Within PBEsol, Pca2₁ Hf0.75Zr0.25O2 with an uncompensated oxygen-vacancy concentration of 6.25% of the O sublattice (unstressed, one Hf24Zr8O60 special quasi-random structure, single-domain, long axis labelled 1, positive 3 along the polarization relative to the fluorite parent phase) (remark: not checked against measurements) is found to have an e33 of -1.77 C/m², an e31 of -1.12 C/m², an e32 of -1.35 C/m², an e15 of -0.10 C/m² and an e24 of 0.67 C/m².
Within HSE06, Hf0.5Zr0.5O2:(Gd,F) in the polar Pca2₁ phase, 6.25% cation-site Gd and 3.12% anion-site F (unstressed, one Hf15Zr15Gd2O62F2 special quasi-random structure, single-domain, long axis labelled 1, positive 3 along the polarization relative to the fluorite parent phase) (remark: not checked against measurements) is found to have an e33 of -1.32 C/m², an e31 of -1.88 C/m², an e32 of -1.55 C/m², an e15 of -0.32 C/m² and an e24 of 0.58 C/m².
Within PBEsol, polar Pca2₁ ZrO2 with cation-site fractions of 6.25% Gd and 6.25% Ta (unstressed, one Zr28Gd2Ta2O64 special quasi-random structure, single-domain, long axis labelled 1, positive 3 along the polarization relative to the fluorite parent phase) (remark: not checked against measurements) is found to have an e33 of -1.62 C/m², an e31 of -1.66 C/m², an e32 of -1.77 C/m², an e15 of -0.25 C/m² and an e24 of 0.82 C/m².
wurtzite GaN with Sc on 8.33% of the cation sites ((0001) film at +3% biaxial strain, one quasi-random Ga44Sc4N48 cell, single domain) was studied in PBEsol (remark: not checked against measurements), where its e33 equals 1.48 C/m², its e31 equals -0.20 C/m², its e15 equals -0.13 C/m² and its effective piezoelectric stress coefficient e31,f of a clamped film equals -0.68 C/m².
nickel-doped ZrO2 in the polar Pca2_1 phase, Ni on 6.25% of cation sites with compensating V_O on 3.12% of O sites (unstressed, one Zr30Ni2O62 special quasi-random structure, single-domain, long axis labelled 1, positive 3 along the polarization relative to the fluorite parent phase) was studied in r2SCAN (remark: not checked against measurements), where its e33 equals -0.78 C/m², its e31 equals -0.95 C/m², its e32 equals -1.44 C/m², its e15 equals -0.10 C/m² and its e24 equals 0.78 C/m².
polar orthorhombic (Pca21) Hf0.5Zr0.5O2 with uncompensated vacancies on 1.56% of the O sites ((111) film at -2% biaxial strain, one quasi-random Hf16Zr16O63 cell, single domain, axis 1 the long one and 3 along the polarization as counted from fluorite) was studied in LDA (remark: not checked against measurements), where its e33 equals -2.36 C/m², its e31 equals -1.00 C/m², its e32 equals -1.67 C/m², its e15 equals -0.12 C/m² and its e24 equals 0.77 C/m².
gadolinium-doped Hf0.5Zr0.5O2 in the polar Pca2_1 phase, Gd on 6.25% of cation sites with compensating V_O on 1.56% of O sites (film orientation (111), biaxial strain +3%, alloy model: one Hf15Zr15Gd2O63 SQS, domain state: single, tensor axes: 1 = long axis, 3 = P direction from the fluorite reference) was studied in r²SCAN+rVV10 (remark: not checked against measurements), where its e33 equals -2.12 C/m², its e31 equals -3.57 C/m², its e32 equals -2.85 C/m², its e15 equals -0.48 C/m² and its e24 equals 0.73 C/m².
Within r2SCAN, N-doped Pca2₁ HfO2 with N substituting on 3.12% of the anion sublattice and compensating O vacancies on 1.56% of O sites (monodomain (111) film under 0% biaxial epitaxial strain, Hf32O61N2 cell, long axis along 1, polarization (relative to fluorite) along 3) (remark: not checked against measurements) is found to have an e33 of -1.02 C/m², an e31 of -1.64 C/m², an e32 of -1.31 C/m², an e15 of -0.25 C/m² and an e24 of 0.59 C/m².
Within LDA, ZnS in the wurtzite structure (stress-free, single domain) (remark: not checked against measurements) is found to have an e33 of 0.19 C/m², an e31 of -0.17 C/m², an e15 of -0.11 C/m² and an effective piezoelectric stress coefficient e31,f of a clamped film of -0.23 C/m².
Within PBEsol, wurtzite AlN co-doped with Si on 4.17% of cation sites and C on 4.17% of anion sites (zero external stress, random alloy modelled by one Al46Si2C2N46 SQS, no domain walls) (remark: not checked against measurements) is found to have an e33 of 1.60 C/m², an e31 of -0.63 C/m², an e15 of -0.33 C/m² and an effective piezoelectric stress coefficient e31,f of a clamped film of -1.11 C/m².
Within PBEsol, Y-doped wurtzite Al0.75Sc0.25N with Y on 16.7% of cation sites (film orientation (0001), -1% biaxial strain, single quasi-random Al28Sc12Y8N48 supercell, mono-domain) (remark: not checked against measurements) is found to have an e33 of 2.42 C/m², an e31 of -0.79 C/m², an e15 of -0.38 C/m² and an effective piezoelectric stress coefficient e31,f of a clamped film of -2.45 C/m².
polar o-ZrO2 with 6.25% of the cations replaced by Ce (film orientation (111), biaxial strain +1%, alloy model: one Zr30Ce2O64 SQS, domain state: single, tensor axes: 1 = long axis, 3 = P direction from the fluorite reference) was studied in r²SCAN+rVV10 (remark: not checked against measurements), where its e33 equals -1.62 C/m², its e31 equals -1.97 C/m², its e32 equals -1.95 C/m², its e15 equals -0.28 C/m² and its e24 equals 0.74 C/m².
Y-doped wurtzite AlN with Y on 8.33% of cation sites (film orientation (0001), -3% biaxial strain, single quasi-random Al44Y4N48 supercell, mono-domain) was studied in r2SCAN (remark: not checked against measurements), where its e33 equals 1.09 C/m², its e31 equals -0.78 C/m², its e15 equals -0.58 C/m² and its effective piezoelectric stress coefficient e31,f of a clamped film equals -1.12 C/m².
wurtzite AlN with 12.5% Ca and 12.5% Ge on the cation sublattice (zero external stress, random alloy modelled by one Al36Ca6Ge6N48 SQS, no domain walls) was studied in HSE06 (remark: not checked against measurements), where its e33 equals 1.33 C/m², its e31 equals -0.53 C/m², its e15 equals -0.35 C/m² and its effective piezoelectric stress coefficient e31,f of a clamped film equals -0.98 C/m².
Within r2SCAN, cobalt-doped HfO2 in the polar Pca2_1 phase, Co on 9.38% of cation sites with compensating V_O on 4.69% of O sites (unstressed, one Hf29Co3O61 special quasi-random structure, single-domain, long axis labelled 1, positive 3 along the polarization relative to the fluorite parent phase) (remark: not checked against measurements) is found to have an e33 of -0.88 C/m², an e31 of -0.60 C/m², an e32 of -0.98 C/m², an e15 of 0.09 C/m² and an e24 of 0.77 C/m².
wurtzite-type GaN containing Ti at 18.8% of cation sites and charge-balancing cation vacancies at 6.25% of cation sites (zero external stress, random alloy modelled by one Ga36Ti9N48 SQS, no domain walls) was studied in HSE06 (remark: not checked against measurements), where its e33 equals 1.02 C/m², its e31 equals -0.28 C/m², its e15 equals -0.15 C/m² and its effective piezoelectric stress coefficient e31,f of a clamped film equals -0.61 C/m².
Within PBEsol, polar orthorhombic (Pca21) ZrO2 with Ba on 3.12% of the cation sites and compensating vacancies on 1.56% of the O sites ((001) film at -2% biaxial strain, one quasi-random Zr31BaO63 cell, single domain, axis 1 the long one and 3 along the polarization as counted from fluorite) (remark: not checked against measurements; functionals disagree widely) is found to have an e33 of -0.98 C/m².
Within r2SCAN, ZrO2:(Al,F) in the polar Pca2₁ phase, 6.25% cation-site Al and 3.12% anion-site F (unstressed, one Zr30Al2O62F2 special quasi-random structure, single-domain, long axis labelled 1, positive 3 along the polarization relative to the fluorite parent phase) (remark: not checked against measurements) is found to have an e33 of -1.57 C/m², an e31 of -2.34 C/m², an e32 of -1.93 C/m², an e15 of -0.53 C/m² and an e24 of 0.79 C/m².
Within LDA, ZrO2:(La,F) in the polar Pca2₁ phase, 12.5% cation-site La and 6.25% anion-site F (unstressed, one Zr28La4O60F4 special quasi-random structure, single-domain, long axis labelled 1, positive 3 along the polarization relative to the fluorite parent phase) (remark: not checked against measurements) is found to have an e33 of -1.43 C/m², an e31 of -1.01 C/m², an e32 of -1.23 C/m², an e15 of -0.08 C/m² and an e24 of 0.66 C/m².
Within r2SCAN, Ga0.75Sc0.25N (wurtzite), O content 12.5% of anion sites, compensating cation vacancies 4.17% of cation sites (zero external stress, random alloy modelled by one Ga34Sc12N42O6 SQS, no domain walls) (remark: not checked against measurements) is found to have an e33 of 1.41 C/m², an e31 of -0.40 C/m², an e15 of -0.22 C/m² and an effective piezoelectric stress coefficient e31,f of a clamped film of -1.00 C/m².
Within r2SCAN, Ca-doped wurtzite ZnO with Ca on 25% of cation sites (film orientation (0001), -1% biaxial strain, single quasi-random Zn36Ca12O48 supercell, mono-domain) (remark: not checked against measurements) is found to have an e33 of 1.57 C/m², an e31 of -0.66 C/m², an e15 of -0.48 C/m² and an effective piezoelectric stress coefficient e31,f of a clamped film of -1.74 C/m².
Within r²SCAN+rVV10, wurtzite Al0.75Sc0.25N with Mg on 2.08% of the cation sites and O on 2.08% of the anion sites (stress-free, one quasi-random Al35Sc12MgN47O cell, single domain) (remark: not checked against measurements) is found to have an e33 of 2.30 C/m², an e31 of -0.74 C/m², an e15 of -0.28 C/m² and an effective piezoelectric stress coefficient e31,f of a clamped film of -1.98 C/m².
B-doped wurtzite GaN with B on 4.17% of cation sites (film orientation (0001), +1% biaxial strain, single quasi-random Ga46B2N48 supercell, mono-domain) was studied in r2SCAN (remark: not checked against measurements), where its e33 equals 0.80 C/m², its e31 equals -0.29 C/m², its e15 equals -0.19 C/m² and its effective piezoelectric stress coefficient e31,f of a clamped film equals -0.48 C/m².
Within LDA, polar Pca2₁ Hf0.5Zr0.5O2 with cation-site fractions of 6.25% La and 6.25% Ta (film orientation (001), biaxial strain 0%, alloy model: one Hf14Zr14La2Ta2O64 SQS, domain state: single, tensor axes: 1 = long axis, 3 = P direction from the fluorite reference) (remark: not checked against measurements) is found to have an e33 of -1.75 C/m², an e31 of -1.37 C/m², an e32 of -1.44 C/m², an e15 of -0.16 C/m² and an e24 of 0.80 C/m².
Zn-doped wurtzite BeO with Zn on 8.33% of cation sites (zero external stress, random alloy modelled by one Be44Zn4O48 SQS, no domain walls) was studied in LDA (remark: not checked against measurements), where its e33 equals 0.55 C/m², its e31 equals -0.31 C/m², its e15 equals -0.15 C/m² and its effective piezoelectric stress coefficient e31,f of a clamped film equals -0.43 C/m².
wurtzite AlN with Y on 33.3% of the cation sites ((0001) film at +2% biaxial strain, one quasi-random Al32Y16N48 cell, single domain) was studied in PBEsol (remark: not checked against measurements), where its e33 equals 2.57 C/m², its e31 equals -0.71 C/m², its e15 equals -0.27 C/m² and its effective piezoelectric stress coefficient e31,f of a clamped film equals -2.24 C/m².
yttrium-doped Hf0.5Zr0.5O2 in the polar Pca2_1 phase, Y on 12.5% of cation sites with compensating V_O on 3.12% of O sites (unstressed, one Hf14Zr14Y4O62 special quasi-random structure, single-domain, long axis labelled 1, positive 3 along the polarization relative to the fluorite parent phase) was studied in r2SCAN (remark: not checked against measurements; functionals disagree widely), where its e33 equals -0.53 C/m².
iron-doped ZrO2 in the polar Pca2_1 phase, Fe on 6.25% of cation sites with compensating V_O on 1.56% of O sites (unstressed, one Zr30Fe2O63 special quasi-random structure, single-domain, long axis labelled 1, positive 3 along the polarization relative to the fluorite parent phase) was studied in PBEsol (remark: not checked against measurements), where its e33 equals -1.24 C/m², its e31 equals -1.36 C/m², its e32 equals -1.71 C/m², its e15 equals -0.20 C/m² and its e24 equals 0.85 C/m².
Sc-doped wurtzite AlN with Sc on 33.3% of cation sites (film orientation (0001), -2% biaxial strain, single quasi-random Al32Sc16N48 supercell, mono-domain) was studied in LDA (remark: not checked against measurements), where its e33 equals 2.04 C/m², its e31 equals -0.82 C/m², its e15 equals -0.41 C/m² and its effective piezoelectric stress coefficient e31,f of a clamped film equals -2.02 C/m².
polar Pca2₁ Hf0.5Zr0.5O2 with cation-site fractions of 3.12% Ge and 3.12% Ti (unstressed, one Hf15Zr15GeTiO64 special quasi-random structure, single-domain, long axis labelled 1, positive 3 along the polarization relative to the fluorite parent phase) was studied in r2SCAN (remark: not checked against measurements), where its e33 equals -1.75 C/m², its e31 equals -2.95 C/m², its e32 equals -2.02 C/m², its e15 equals -0.54 C/m² and its e24 equals 0.83 C/m².
wurtzite ZnO with 4.17% Na and 4.17% Sc on the cation sublattice (zero external stress, random alloy modelled by one Zn44Na2Sc2O48 SQS, no domain walls) was studied in HSE06 (remark: not checked against measurements), where its e33 equals 1.25 C/m², its e31 equals -0.55 C/m², its e15 equals -0.41 C/m² and its effective piezoelectric stress coefficient e31,f of a clamped film equals -1.20 C/m².
Sb-doped wurtzite GaN with Sb on 4.17% of cation sites (zero external stress, random alloy modelled by one Ga46Sb2N48 SQS, no domain walls) was studied in PBEsol (remark: not checked against measurements; functionals disagree widely), where its e33 equals 0.10 C/m².